DFT results

r2SCAN run on interstitial N at the coincidence interface of NiAl(110) with Si-terminated 3C-SiC(111), 1 solute per 1.16 nm², 10:14 surface unit cell match, twist angle 10.9°, SiC strain 1.4% and -0.6% (remark: not checked against measurements; an idealized interface, with no sites tried inside the SiC) finished: segregation energy from an interstitial site in bulk NiAl (negative if bound) (most stable site) = -2.93 eV
RPBE run on interstitial N at the metastable form of the coincidence interface of NiAl(110) with N-terminated wurtzite AlN(000-1), 1 solute per 0.93 nm², 8:11 surface unit cell match, twist angle 12.4°, AlN strain 3.7% and -2.7% (remark: not checked against measurements; an idealized interface, with no sites tried inside the AlN; the clean interface may be only metastable) finished: segregation energy from an interstitial site in bulk NiAl (negative if bound) (most stable site) = -1.51 eV